Computed values

α-cristobalite SiO2(101) slab bearing 4.9 single silanols (≡Si-OH) per square nanometer of surface, band of the Hf-S stretch of SH bonded to Hf (mixed with the torsion of SH bonded to Hf; one mode per cell) at the reacting site after the step O-HfBr3* + H2S → O-HfBr2(SH)* + HBr (earlier: HfBr4 binds at O-H and loses Br as HBr), cell area 1.6 nm²; r2SCAN+rVV10 (remark: the product may have lower forms; less sure, as it couples to atoms that were held); participation of the named motion in the band: 67 %
amorphous Si3N4 at surface coverages of 4.3 nm⁻² for NH2 and 4.3 nm⁻² for NH, band of the rock of CH3 bonded to Si (mixed with the wag of NH2 bonded to Si; the 4th highest in wavenumber of 4 such; one mode per cell) at the reacting site after the step N-H* + SiMe3(NMe2) → N-SiMe3* + HNMe2, cell area 1.2 nm²; r2SCAN+rVV10 (remark: one small patch, and a learned potential made the glass; the product may have lower forms); participation of the named motion in the band: 58 %